First-principles data

Compound	Case	Theory	Remark	Initial-state Zn 1s core-level binding energy shift relative to the Zn average in the defect-free film [eV]	Initial-state Zn 1s core-level shift (CLS) from the same atom's binding energy in the pristine structure [eV]
InGaZnO4 (amorphous)	Zn atom (bonded to 4 O; 3.34 Å from the defect) at interstitial H (charge -1; as a hydroxyl; nearest metals Ga at 2.4 Å, Zn at 2.6 Å, In at 2.8 Å, Ga at 3.1 Å and Zn at 3.3 Å)	r2SCAN meta-GGA	not checked against measurements; a learned potential made the glass; metals trap two of the electrons, and in HSE06 such forms are almost never as stable as charge +1; includes a lasting rearrangement of the glass; without the cell's charged background, about 0.2 eV higher per unit of positive charge; with the core hole its sign may differ	0.32	0.00